MoSi₂ [I4/mmm], Ga substituting for Mo at the (110) stacking fault, displacement vector 1/4[11̄1]; PBEsol on r2SCAN geometries (remark: not checked against measurements); segregation energy at the site closest to the fault plane (negative = bound): 0.124 eV; segregation energy at the lowest-energy site near the fault (negative = bound): -0.169 eV
isolated slab with 3 metal-atom layers built from bulk P42/nmc ZrO₂ in the (001) orientation, indices in the a, b, c = 3.6, 3.6, 5.2 Å setting, adsorbate-free; HSE06 on r2SCAN+rVV10 geometries (remark: not checked against measurements; the k-mesh can miss a band edge); E_vac − E_VBM averaged over both surfaces: 8.33 eV; electron affinity referenced to the mean vacuum level of the two surfaces: 3.25 eV; calculated bandgap (counting any surface states): 5.08 eV
Cu monomer on Ta(110) with a quarter of the first-layer atoms replaced by Ag; RPBE (remark: not checked against measurements; the added element's arrangement is assumed); adatom migration barrier for hopping in the most favourable direction: 0.599 eV; exchange diffusion barrier with a surface atom: 0.639 eV
In-N hydrolysis step in acidic wet etching of InN (modeled by the In(OH)₂(H₂O)-NH₂ cluster) with aqueous H₃O⁺, with 3 extra water molecules treated explicitly, 1 mol L⁻¹ etchant, via hydrolysis; LC-ωPBE-D3(BJ)/SMD//B3LYP-D4 (remark: this method missed its lab check; the metal has fewer neighbors than in many solids, so may react far more easily than its film; the metal may hold too few waters; ωB97M-V's barriers on metals are below measured ones); free energy of activation ΔG_act (25 °C, max. rise from reactants or any prior minimum): 54.4 kJ/mol; log10 of the pseudo-first-order Eyring rate constant per bond in s⁻¹ at 25 °C and 1 mol/L etchant: 3.3
gas-phase reaction Al(CH3)2F → Al(CH2)F + CH4; ωB97M(2)//PBE0-D3(BJ) (remark: not checked against measurements; the program warned about an electronic state); enthalpy change for the reaction at 298 K: 298.1 kJ/mol
one N atom replacing one O atom in a-InGaZnO₄ at a reduced density of 5.24 g/cm³, O site originally coordinated by Ga (1.87 Å) and two In (2.11 and 2.15 Å); DFT (r2SCAN) (remark: a learned potential made the glass; not checked against measurements, and a related check on crystals missed; one site in one model); energy of the oxygen vacancy filling reaction with half a molecule of N₂ (defect charge 0 unfilled and -1 filled, Fermi level at the conduction band minimum, negative if favoured): 0.11 eV; energy of the oxygen vacancy filling reaction with half a molecule of N₂ (defect charge +2 unfilled and -1 filled, Fermi level at the conduction band minimum, negative if favoured): -0.05 eV
parallel bilayer of PtS2 on H-MoTe2 midway between AbA BcA and AbA CaB stacking, stacking order: bottom → top, anions: uppercase, in-plane lattices: strained to match; optB86b-vdW (remark: not checked against measurements); electrostatic potential offset between vacuum plateaus (top minus bottom): -318.3 mV
TaSi₂ [P6₂22], Cu substitutional on Si (CuSi); LAK + defect scattering theory (remark: not checked against measurements); direction-averaged residual resistivity per atomic percent in the dilute limit: 28.9 μΩ cm per at.%
diamond (C), substitutional Si dopant paired with a substitutional B dopant (SiC–BC), global-minimum configuration found for each charge state; hybrid DFT (HSE06); thermodynamic transition level ε(+1/0) relative to the valence band maximum at a hydrostatic volumetric strain of -1.5%: 0.327 eV; thermodynamic transition level ε(+1/0) relative to the valence band maximum at a hydrostatic volumetric strain of +1.5%: 0.296 eV; charge transition level ε(+1/0) relative to the VBM at -2% biaxial strain in the (001) plane, most favorable defect orientation: 0.248 eV; charge transition level ε(+1/0) relative to the VBM at +2% biaxial strain in the (001) plane, most favorable defect orientation: 0.059 eV; defect level E(+1/0) − E_v in the most stable orientation, uniaxially stressed along [110] to -1% strain: 0.303 eV; defect level E(+1/0) − E_v in the most stable orientation, uniaxially stressed along [110] to +1% strain: 0.261 eV
α-cristobalite-type SiO₂(101) with a surface fluorine concentration of 4.9 × 10¹⁸ atoms m⁻², C atom (bonded to 3 H and Si; one of 3 alike) of intact adsorbed SiMe3(NMe2), at a coverage of 0.61/nm²; HSE06 ΔSCF on r2SCAN+rVV10 geometries (remark: not checked against measurements); C 1s core-level shift (CLS) from the C site with 3 H and one Si as nearest neighbors in an isolated DMATMS molecule: 0.82 eV
a-In–Ga–Zn–O with cation ratio In:Ga:Zn = 2:1:2, In atom (bonded to 5 O at 2.02 to 2.27 Å), defect-free quenched configuration #3; r2SCAN with semicore states (remark: such values missed their lab check, which had only other elements; a learned potential made the glass; the sign means little, as η is near 1); ¹¹⁵In NMR quadrupolar coupling parameter C_Q: -213 MHz
gas-phase dissociative ionization e⁻ + SiH(OMe) → Si(OMe)⁺ + H + 2 e⁻; B2GP-PLYP-D3(BJ)//ωB97X-D3(BJ) (remark: not checked against measurements); minimum energy thermochemically required for the reaction at 0 K: 9.23 eV